r2SCAN gives neutral interstitial Li in Na₂NiH₄ (I4/mmm) (35-atom cell, μi = μi(pure element)) a defect formation energy of 1.39 eV. SevenNet-l3i5 (machine-learned potential) gives KIrS₂ (R3m) a minimum optical phonon frequency ω_min at the Γ point (imaginary modes negative) of 79.56 cm^-1. HSE06 gives Ba₂NbN₃(0 0 1) surface (C2/c) (film thickness 19.7 Å) an IP of 4.12 eV. HSE06 predicts that SrSnS₃ (R3̄) has a calculated bandgap energy of 2.57 eV. PBEsol gives Zr at the Cr position in AlB2-type chromium diboride (1 out of 8) (remark: doubtful) an electronic density of states near the Fermi level (within about 0.4 eV) of 0.607 states/eV per atom, a spin polarisation near the Fermi level of 32.21 %, a M_tot per cell of 6.003 Bohr magnetons and a largest local spin magnetic moment μ_spin of 1.154 Bohr magnetons. PBEsol predicts that Cu at the Pt position (next to 3 Al and 5 Ru) in Ru₃Pt₄NiAl₄ (Cm) (1 out of 12) has a substitution energy of 1.19 eV. WC gives HZO (HfZrO₄) (I4₁/a) an atomic volume of 11.0 Å³/atom. EAM (force field) gives Ti₂TaCo₃(1 0 1) surface (P4/mmm) (film thickness 8.2 Å) an E_surf of 2.04 J/m2. HISS+SOC predicts that a (100) surface slab of Ba₂As (~10 Å thick) has a calculated bandgap energy of 0.00 eV. r2SCAN+SOC predicts that In at the Au position in Ta₄AuC₃ (P6₃/mmc) (25% In doping) has an electronic density of states near the Fermi level (within about 0.4 eV) of 0.346 states/eV per atom. BEEF-vdW predicts that Lu at the Sn position in Ti₃Sn (Pm3̄m) (1 out of 8) has an electronic density of states near the Fermi level (within about 0.4 eV) of 1.483 states/eV per atom. HSE06 predicts that GaAlAsSb (Pmc2₁) has an atomic volume of 25.9 Å³/atom. r2SCAN gives NaBeP(112̄0) surface (P6̄m2) (film thickness 9.1 Å) an IP of 4.06 eV. r2SCAN predicts that CaNiSi₂(0 0 1) surface (Cmcm) (film thickness 5.8 Å) has a WF of 4.02 eV. r2SCAN+SOC predicts that TiV₂Ir(1 1 0) surface (Ama2) (film thickness 9.8 Å) has a WF of 4.05 eV. HSE06 predicts that Ti substituting for In in In2S3 (R-3c) (1 in 16) (remark: doubtful: it includes the strain energy of another functional's geometry) has a substitution energy of -1.98 eV.